DFT results

[hybrid DFT (HSE06)] Ni16Ti7SbO32 (space group #215): density = 5.41 g/cm³, energy above competing phases = 22 meV/atom
[DFT (r2SCAN)] Zr4MoZn3 (space group #123): density = 7.35 g/cm³, energy above competing phases = 11 meV/atom, cohesive energy = 4.36 eV/atom, states at Fermi level = 0.61 per eV per atom
[DFT (r2SCAN)] HfTaNb (space group #129): density = 12.89 g/cm³, energy above competing phases = 70 meV/atom, cohesive energy = 6.85 eV/atom, states at Fermi level = 1.50 per eV per atom
[DFT (r2SCAN)] TiNi2Rh (space group #123): density = 9.03 g/cm³, energy above competing phases = -13 meV/atom, cohesive energy = 5.41 eV/atom, states at Fermi level = 0.46 per eV per atom
[DFT (r2SCAN)] Hf2TcAl (space group #123): density = 11.15 g/cm³, energy above competing phases = -7 meV/atom, cohesive energy = 6.19 eV/atom, states at Fermi level = 0.24 per eV per atom
[r2SCAN+U] Sr16RuV7O32 (space group P4/mmm): density = 5.31 g/cm³, energy above competing phases = 40 meV/atom
[DFT (r2SCAN)] Na4RuO4 (space group I4/m): density = 3.63 g/cm³, energy above competing phases = 45 meV/atom, cohesive energy = 3.89 eV/atom
[r2SCAN+rVV10] Zr4CoBi2 (space group #140): density = 8.75 g/cm³, energy above competing phases = 25 meV/atom, cohesive energy = 5.26 eV/atom, states at Fermi level = 0.46 per eV per atom
[DFT (r2SCAN)] HgCd2Te3 (space group Cc): density = 6.33 g/cm³, energy above competing phases = 4 meV/atom, cohesive energy = 2.01 eV/atom
[r2SCAN+U] Ca8Mo15SbO32 (space group #5): density = 5.15 g/cm³, energy above competing phases = 67 meV/atom
[r2SCAN+rVV10] LuTc2 Laves phase: density = 11.76 g/cm³, energy above competing phases = -143 meV/atom, cohesive energy = 6.24 eV/atom, states at Fermi level = 1.08 per eV per atom
[hybrid DFT (HSE06)] ordered Rb0.75Na0.25NbP2O8 (space group #1), no spin: density = 2.98 g/cm³
[DFT (LDA)] TiPtZn2 (space group #225): density = 11.36 g/cm³, energy above competing phases = 53 meV/atom, states at Fermi level = 0.61 per eV per atom
[DFT (r2SCAN)] Hf2NiAl8 (space group #123): density = 5.88 g/cm³, energy above competing phases = 26 meV/atom, cohesive energy = 4.63 eV/atom, states at Fermi level = 0.37 per eV per atom
[DFT (r2SCAN)] Ti6IrGa (space group #200): density = 7.14 g/cm³, energy above competing phases = 9 meV/atom, cohesive energy = 5.23 eV/atom, states at Fermi level = 0.65 per eV per atom
[optB86b-vdW] GeSi2As3 (space group C2/m): density = 4.27 g/cm³, energy above competing phases = 9 meV/atom